Calculated properties

Task: estimate the PET-MAD-S 1.6 (machine-learned potential) result for PbGeSi3 (R3m).
Answer: E_f 0.25 eV atom⁻¹

Q: What does r²SCAN give for KLiBeTe2 (P3m1)?
A: The E_f is -0.86 eV atom⁻¹.

Task: estimate the r2SCAN+SOC result for TiNb3B4 (Pmm2).
Answer: E_f -0.88 eV atom⁻¹

Q: What does r²SCAN give for HfAu4Ag (C2/m)?
A: The E_f is -0.32 eV atom⁻¹.

Task: estimate the GGA-PBEsol result for CaAlInO4 (P21/m).
Answer: E_f -2.52 eV atom⁻¹

Task: estimate the MS1 result for Rb3AuI2 (I4/mmm).
Answer: E_f -1.19 eV atom⁻¹

Task: estimate the r²SCAN result for SnB2TiS6 (R-3).
Answer: E_f -0.70 eV atom⁻¹

Task: estimate the r²SCAN result for TiPd2In (Fm-3m).
Answer: E_f -0.63 eV atom⁻¹

Task: estimate the HSE result for V4AgAlC2 (P-6m2) (remark: doubtful: it includes the strain energy of another functional's geometry).
Answer: E_f -0.47 eV atom⁻¹

Q: What does MACE-MPA-0 (machine-learned potential) give for NbGa (Cmcm)?
A: The E_f is -0.31 eV atom⁻¹.

Task: estimate the BEEF-vdW result for ScCd2 (P6/mmm).
Answer: E_f -0.20 eV atom⁻¹

Q: What does PET-OMat-S (machine-learned potential) give for Pt3Sn2Pb (R32)?
A: The E_f is -0.46 eV atom⁻¹.